Calculated properties

Q: What does DFT (r2SCAN) give for Zn₂CdO₃ in R3, No. 146?
A: The formation energy is -1.47 eV/atom.

Task: estimate the PET-OMAD-S (machine-learned potential) result for Al incorporated on the Sn sublattice in SnSi₃Ge₄ in R3m, No. 160 (substitution level 1/4).
Answer: substitution energy -0.19 eV

Task: estimate the DFT-LDA result for the Al₃CuCo (112̄0) surface in P3m1, No. 156 (t_film = 4.0 Å) (remark: doubtful: it includes the strain energy of another functional's geometry).
Answer: surface energy 1.84 J/m2

Task: estimate the DFT (PBEsol) result for a neutral W-on-Nb antisite defect in WNb₃C₄ in Pm3̄m, No. 221 (supercell size: 32 atoms).
Answer: mean outward shift of the defect site's first shell of neighbours -0.022 Å and largest shift of a host atom 0.026 Å

Task: estimate the DFT (r2SCAN) result for the (010) surface of HfZrO4 in P21/c (9.8 Å film) (remark: doubtful: it includes the strain energy of another functional's geometry).
Answer: surface energy 1.40 J/m2

Task: estimate the DFT (PBEsol) result for AlCo in P-6m2.
Answer: density of states within about 0.2 eV of the Fermi level 0.666 states/eV per atom, mean Fermi velocity 4.407 10⁵ m/s, spin polarisation near the Fermi level -11.65 % and largest spin moment on one atom 0.626 μB

Q: What does DFT (PBE) give for a neutral W vacancy in WGeSi in I4mm (27-atom cell)?
A: The density of states within about 0.4 eV of the Fermi level is 0.210 states/eV per atom.

Task: estimate the rev-vdW-DF2 result for the (100) surface of AgIn in C2/m (14.4 Å film) (remark: doubtful).
Answer: density of states within about 0.2 eV of the Fermi level 0.336 states/eV per atom

Q: What does PBE+D3(BJ) give for a freestanding sheet of portlandite (CaH₂O₂) (1L)?
A: The formation energy is -1.89 eV/atom.

Q: What does DFT (PBE) give for the CuCo (112̄0) surface in P6̄m2, No. 187 (t_film = 7.5 Å)?
A: The magnetic moment is 0.85 μB/atom.

Q: What does SevenNet-0 (machine-learned potential) give for the Fe₃Mn₂ (1 0 0) surface in C2/m, No. 12 (t_film = 10.4 Å)?
A: The surface energy is 2.03 J/m2.

Task: estimate the PBE+D3(BJ) result for CdSnTe₂ in R3̄m, No. 166 (remark: doubtful: it includes the strain energy of another functional's geometry).
Answer: formation energy -0.29 eV/atom